DFT results

tetragonal ordered Hg$_{0.5}$Zn$_{0.5}$O (I$\bar{4}$2d) by r2SCAN → lattice parameter along the a axis 5.016 angstrom, unit cell dimension c 9.215 angstrom
tetragonal CsK$_{2}$CoO$_{2}$ (I4/mmm), Ba substitutional on Cs, substitution level 1/5 by mBEEF (remark: doubtful) → total spin moment per cell 11 μ_B
monoclinic In$_{2}$HfSe$_{3}$ (P2$_{1}$/m) by r2SCAN+rVV10 → electron effective mass m* 0.54 m₀
Al₈GaInN₄P₆ (Cm) by r2SCAN → V/N 16.7 A^3/atom